{"formula": "monoclinic RuNiSi2", "sg": "P2_1", "case": "+2% (001) biaxial strain, out-of-plane dimension fixed", "xc": "DFT-PBEsol", "computed band gap Eg [eV]": 0.00}
{"formula": "monoclinic BaPI", "sg": "Cc", "case": "(010) biaxial strain, ε = +0.8%", "xc": "PW91", "remark": "doubtful: the gap is so narrow that the bands may be crossed or inverted", "computed band gap Eg [eV]": 0.09}
{"formula": "cubic ordered Sn0.125Si0.875", "sg": "P-43m", "case": "(001) biaxial strain, ε = +1%", "xc": "PBE0", "computed band gap Eg [eV]": 1.47}
{"formula": "trigonal SnGe2Se3", "sg": "P-3m1", "xc": "hybrid DFT (HSE06)", "remark": "doubtful: the step to a band edge, which was taken from another method's bands, may not hold here", "computed band gap Eg [eV]": 0.00}